Computed values

HSE06 run on CsScMnBr6 (space group P312, #149), (11-20) surface, 6.8 Å thick layer finished: largest single-site spin moment (m_max) = 4.526 μB
r2SCAN+SOC run on Zr4PtGa (space group I422), Y substituting for Zr, 1 in 16 finished: D(E) averaged from about 0.4 eV below to about 0.4 eV above EF = 1.010 states/eV per atom
r2SCAN run on Cs4CdNi3F12 (space group R-3m, #166), neutral V_Cs center (site 1 of 2), 40-atom simulation cell finished: net magnetic moment of the simulation cell (spin only) = 13 μB, largest single-site spin moment (m_max) = 1.942 μB
LDA run on Zr5Pb3Se (space group P63/mcm) finished: D(E) averaged from about 0.4 eV below to about 0.4 eV above EF = 0.547 states/eV per atom